[r²SCAN] cubic Hf3Zn3N (Fd-3m), Pt_Zn (6-fold site), 1/12 substitution: ΔE_sub = -1.71 eV
[HSE] Zr4PtAg (P4/mmm), Cu substituting for Pt, 1 in 4: ΔE_sub = 2.04 eV
[HSE] AlB2-type hafnium diboride (P6/mmm), Cu_Hf, 1/8 substitution (remark: doubtful: it includes the strain energy of another functional's geometry): ΔE_sub = 5.31 eV
[HSE] WAl12 (Im-3), V substituting for W, 1 in 4 (remark: doubtful): ΔE_sub = 0.08 eV
[PET-OMat-S (machine-learned potential)] rhombohedral ordered In0.25Al0.75P (R3m), Tl_In, 1/4 substitution: ΔE_sub = 1.01 eV
[GGA-PBEsol] hexagonal LiNbTe2 (P6_3/mmc), vanadium at the niobium position, 1/8 substitution: ΔE_sub = 0.69 eV
[MS-B86bl] monoclinic Ca3Pt6PdB2 (C2/m), Au_Pt, 1/18 substitution (remark: doubtful: it includes the strain energy of another functional's geometry): ΔE_sub = 0.79 eV
[r2SCAN+rVV10] orthorhombic Sr5Pb3F (Fmmm), O_F, 1/4 substitution: ΔE_sub = 1.15 eV
[BEEF-vdW] beta-cobalt aluminide, Li_Co, 1/16 substitution: ΔE_sub = 1.08 eV
[PET-MAD-S 1.6 (machine-learned potential)] tetragonal Co2AuTe4 (I4_1/amd), Br_Te, 1/16 substitution: ΔE_sub = 0.17 eV
[BEEF-vdW] MgZn3Sn2O8 (C2/m), N substituting for O (next to 1 Mg, 2 Sn and 1 Zn), 1 in 16 (remark: doubtful: it includes the strain energy of another functional's geometry): ΔE_sub = 4.86 eV
[SOGGA11] tetragonal Sr2SnO4 (strontium orthostannate) (P4_2/ncm), P_O (site 1 of 3), 1/16 substitution (remark: doubtful): ΔE_sub = 5.49 eV
[HSE] zircon (ZrSiO4), Cr_Si, 1/8 substitution: ΔE_sub = 3.77 eV
[r²SCAN] orthorhombic ordered PbS0.25Se0.5Te0.25 (Cmmm), As_Se, 1/8 substitution: ΔE_sub = 1.81 eV
[GGA-PBEsol] rhombohedral Li2CaMgCl6 (R3), Zn_Ca, 1/4 substitution: ΔE_sub = 4.18 eV
[GGA-PBEsol] HfGa2-type TiAl2, Sb_Ti, 1/8 substitution: ΔE_sub = 2.49 eV